Calculations on a complex of an interstitial F atom and an interstitial H atom (F_{i}–H_{i}) in wurtzite GaN (P63mc, #186) (charge +1, spin 1/2, about C1 symmetry, nucleus: Ga with 4 N at 1.89 to 1.94 Å, 1.89 Å from the atom with the most spin) with PBEsol on HSE06 geometries (remark: a lower, rearranged state exists; the isotropic part lacks core polarization) yield an A_iso(⁶⁹Ga) of -69.1 MHz and a ⁶⁹Ga anisotropic hyperfine parameter b (A∥ = a + 2b) of -2.55 MHz. Calculations on a complex of substitutional Ge on the Ga site and a Ga monovacancy (Ge_{Ga}–V_{Ga}) in beta-Ga2O3 (C2/m, #12) (charge 0, spin 1, on the Ga site with 4 O at a mean 1.84 Å and the Ga site with 4 O at a mean 1.84 Å, about C2h symmetry, nucleus: Ga with 6 O at 1.92 to 2.11 Å, 3.47 Å from the atom with the most spin, mean of 2 alike) with r²SCAN on HSE06 geometries (remark: the isotropic part lacks core polarization; in a test radical the isotropic part was over 25% off the all-electron value) yield an A_iso(⁶⁹Ga) of -1.64 MHz and a ⁶⁹Ga anisotropic hyperfine parameter b (A∥ = a + 2b) of 0.21 MHz. With r²SCAN on HSE06 geometries, we obtain for substitutional Co on the Ga site (Co_{Ga}) in InGaZnO4 (indium gallium zinc oxide) (P2/m, #10) (Ga and Zn ordered in rows, charge 0, spin 2, about Cs symmetry, nucleus: Ga with 5 O at 1.88 to 2.10 Å, 3.08 Å from the atom with the most spin) (remark: the isotropic part lacks core polarization; in a test radical the isotropic part was over 25% off the all-electron value) an A_iso(⁶⁹Ga) of -11.1 MHz and a ⁶⁹Ga anisotropic hyperfine parameter b (A∥ = a + 2b) of 0.42 MHz. Calculations on interstitial H in zinc-blende GaP (F-43m) (charge 0, spin 1/2, about C3v symmetry, nucleus: Ga with 4 P at 2.36 Å, 3.87 Å from the atom with the most spin, mean of 3 alike) with HSE06 (remark: this charge is never the stable one; the isotropic part lacks core polarization) yield an A_iso(⁶⁹Ga) of 60.5 MHz and a ⁶⁹Ga anisotropic hyperfine parameter b (A∥ = a + 2b) of 3.52 MHz. With DD-PBE0 on HSE06 geometries, we obtain for a Ga-on-As antisite (Ga_{As}) in ZB AsGa (charge +1, spin 3/2, about Td symmetry, nucleus: Ga with 4 As at 2.45 to 2.46 Å, 4.72 Å from the atom with the most spin, mean of 12 alike) (remark: the ground state is unsure; the isotropic part lacks core polarization) an A_iso(⁶⁹Ga) of -3.64 MHz and a ⁶⁹Ga anisotropic hyperfine parameter b (A∥ = a + 2b) of -0.14 MHz.